compound & symmetry & case & functional & remark & result \\
\hline
I$_{2}$Br & C2 & uniaxial strain ε = +1% along [100] & GW (G0W0@HSE06) & doubtful: the step to a band edge, which was taken from another method's bands, may not hold here & theoretical VBM–CBM gap 2.89 eV \\
ScMnGe & Pnma & - & optPBE-vdW & not the ground state & magnetic moment per atom 0.74 μB/atom \\
Hf5IrGa2 & I4/mmm & - & optB88-vdW & - & DOS within ~0.2 eV of E$_{F}$ 0.821 states/eV per atom \\
Al$_{3}$Sc$_{2}$In$_{2}$N$_{7}$ & I4/mmm & +1.5% biaxial strain parallel to (001) & PBEsol & - & average volume per atom 10.7 A^3/atom \\